| Compound | Space group | Method | Electron mass 12° off the [110] direction [mₑ] | Electron mass 12° off the [11̄0] direction [mₑ] |
|---|---|---|---|---|
| Li5Mn3Fe2O10 | P-1 | r2SCAN+U | 2.9 | 9.9 |